Q: What does DFT (r2SCAN) give for AlRe₂ (I4/mmm, no. 139)?
A: The states at the Fermi level is 0.46 per eV per atom.

Task: estimate the DFT (r2SCAN) result for GaVTi₂ (P4/mmm, no. 123).
Answer: mean Bader charge (Ti) 0.89 e, mean Bader charge (V) -0.53 e and mean Bader charge (Ga) -1.25 e